Crystal; Space group; Case; Theory; Remark; Result
MgAl2S4 on HfNBr; -; -; r²SCAN+rVV10; -; interfacial dipole 0.01 eV
cubic YPd4Au3O12 (yttrium palladium gold oxide); #204; -; r²SCAN; -; "EFG tensor eigenvalue Vzz for Au -15.2 ×10²¹ V/m²; asymmetry parameter of the electric field gradient at Au 0.48; Au quadrupolar coupling magnitude 201 MHz; highest NQR transition frequency for Au 104 MHz"
Mg4AuIn; Pmmm; 197Au Mössbauer spectrum; r²SCAN; -; "Mössbauer quadrupole splitting of gold 2.59 mm/s; EFG tensor eigenvalue Vzz for Au 22.7 ×10²¹ V/m²; asymmetry parameter of the electric field gradient at Au 0.67"
CaMg3GeN4; Cm; O on N's site, site 2a at 0.73 0 0.33, in equilibrium with the phases into which the crystal would decompose; r²SCAN with HSE06 band edges; further charges may be stable; formation energy with the Fermi level at midgap 0.90 eV
tetragonal ScV4Ru5 intermetallic; #123; -; r²SCAN + SOC; -; "anisotropy constant K 0.074 MJ/m³; E_MAE 0.016 meV per magnetic atom"
BaSi2O5; C2/c; interstitial O, in the growth that favours it most; r²SCAN with HSE06 band edges; -; E_f(q = +2, EF = E_VBM) 0.72 eV
cubic PuOs2 intermetallic; #227; Mössbauer signal from 189Os nuclei; r²SCAN; -; "Os quadrupole interaction eQV_zz -19.63 mm/s; EFG tensor eigenvalue Vzz for Os -27.6 ×10²¹ V/m²; asymmetry parameter of the electric field gradient at Os 0.00"
rhombohedral Ba6Pt2AuN (barium platinum gold nitride); #146; -; r²SCAN; -; "intraband plasma frequency 1.19 eV; Fermi velocity vF (rms) 2.30 ×10⁵ m/s; ρλ 86.5 ×10⁻¹⁶ Ω m²; minimum plasma frequency 1.07 eV; highest plasma frequency ωp in any direction 1.40 eV; product of bulk resistivity and mean free path (ρ0λ) along the optimal axis 68.9 ×10⁻¹⁶ Ω m²"
BiScIrO6; P-31c; -; r²SCAN; -; "EFG tensor eigenvalue Vzz for Ir 3.05 ×10²¹ V/m²; asymmetry parameter of the electric field gradient at Ir 0.33; Ir quadrupolar coupling magnitude 60.1 MHz; highest NQR transition frequency for Ir 30.6 MHz"
laurionite-type lead hydroxide iodide; -; C substituting for O (C_O); r²SCAN with HSE06 band edges; -; "charge-state transition level (+/0) referenced to the VBM 1.81 eV; charge-state transition level (+/0) under the CBM 1.87 eV"
tetragonal double perovskite strontium zinc tungstate; -; positive charge carriers (holes); HSE06 + SOC; -; "Seebeck coefficient S at T = 600 K and doping concentration 1e+18 cm⁻³ 787 μV/K; Seebeck coefficient S at T = 600 K and doping concentration 1e+19 cm⁻³ 588 μV/K; Seebeck coefficient S at T = 600 K and doping concentration 1e+20 cm⁻³ 392 μV/K; Seebeck coefficient S at T = 600 K and doping concentration 1e+21 cm⁻³ 204 μV/K"
orthorhombic V2MnB2 (vanadium manganese boride); #71; -; r²SCAN + SOC; -; "orbital magnetic moment of manganese with spins along the a axis 0.008 μ_B; local orbital moment on Mn for spin quantisation along the c axis 0.002 μ_B"
monoclinic TlCrS2O8; #12; -; r²SCAN + SOC; -; "m_orb(Cr) for M ∥ [−0.46 0.19 1] -0.027 μ_B; m_orb(Cr) for M ∥ [1 −0.53 0.57] -0.026 μ_B"
Y10PtAl3; P63/mmc; -; r²SCAN; -; "EFG tensor eigenvalue Vzz for Pt 50.6 ×10²¹ V/m²; asymmetry parameter of the electric field gradient at Pt 0.00"
Au(111) on an YB6(111) (calcium hexaboride structure) substrate; -; -; r²SCAN+rVV10; -; Young contact angle θY 59 °
LaMg3(100)/monoclinic BiVO4(010); -; -; r²SCAN+rVV10 with HSE06 band edges; this method failed a lab check: a barrier's change between two metals on one substrate; electron injection barrier -0.03 eV